Computed values

Compound  Symmetry  Functional  Result
Rb2CeCuF8  P-1, triclinic  r2SCAN+U  E_f -3.17 eV/atom
Ti3N2  P-3m1, trigonal  DFT (r2SCAN)  average imaginary part of the interband relative permittivity (800–2500 nm) 39
Y4MgAl2  R-3m, rhombohedral  DFT (r2SCAN)  shortest Y–Al distance 3.04 Å; shortest Y–Mg distance 3.23 Å
TiGeSe6  C2/m, monoclinic  DFT (r2SCAN)  r2SCAN band gap before spin-orbit correction 0.58 eV
Rb2CuNiCl6  I4/mmm  r2SCAN+U  Cl 3p orbital occupancy per atom 5.6; VBM-referenced center of mass of the occupied Cl 3p partial DOS -1.57 eV
Zr3InN  Cmcm, orthorhombic  DFT (r2SCAN)  ε″ (interband, 3 eV) 14; ε″ (interband, 5 eV) 7.6
Ti8C4Bi  C2/m  DFT (r2SCAN)  Ti 3d PDOS at EF (states/eV/Ti atom) 0.73; C 2p PDOS at EF (states/eV/C atom) 0.049; Bi 6s PDOS at EF (states/eV/Bi atom) 0.022; Bi 6p PDOS at EF (states/eV/Bi atom) 0.11
Nb3V8Al  P3m1, trigonal  DFT (r2SCAN)  ε″ (interband, 0.5 eV) 125; ε″ (interband, 0.75 eV) 73; ε″ (interband, 1 eV) 53; ε″ (interband, 1.25 eV) 44; ε″ (interband, 1.5 eV) 37; ε″ (interband, 2 eV) 31
w-BN  -  DFT (r2SCAN)  in-plane electron effective mass m*ab 0.50 m0; electron effective mass me* along the c direction 0.30 m0
Fr2AgF8  I4/mmm, tetragonal  DFT (r2SCAN)  m*h,∥c 4.8 m0
C15H10O6Zn  P2/c, monoclinic  r2SCAN+rVV10  mh* (DOS) 5.1 m0; effective density of states at the valence band edge at room temperature 2.9e+20 per cm³; splitting of the top two valence bands 0.00 eV
Mg4Pd5Pt4  I4/m, tetragonal  DFT (r2SCAN)  ε″ (interband, 0.5 eV) 85; ε″ (interband, 0.75 eV) 62; ε″ (interband, 1 eV) 50; ε″ (interband, 1.25 eV) 36; ε″ (interband, 1.5 eV) 29; ε″ (interband, 2 eV) 20